formula, symmetry, system, theory, magnetization M [Bohr magnetons per atom]
Fe₅Al₄Si, P4/mmm, -3% biaxial strain in the (110) plane, optB86b-vdW, 0.2
CrBiO4, C2/c, -, AM05, 0.2